{"compound": "AlAsSiS", "system": "indium atom occupying an aluminum lattice site in a sheet, 1 of 12 replaced", "method": "PET-OMAD-S+D3(BJ) (machine-learned potential)", "substitution energy E_sub [eV]": 0.73}